* ordered Mg0.5Cd0.5S (R3m, #160), (0001) biaxial strain, ε = -0.75%: mBEEF calculated direct band gap 2.761 eV
* AcRhH6 (R-3m): sX-LDA calculated direct band gap 2.860 eV
* c-boron arsenide, sheared by +3.6% between the [110] and [001] axes: WC calculated direct band gap 2.775 eV; vs expt.: unstrained BAs (F-43m): smallest direct gap 4.12 eV (298 K, ellipsometry)
* Ga2Al2Te3S3 (Cm, #8): DD-PBE0 calculated direct band gap 1.719 eV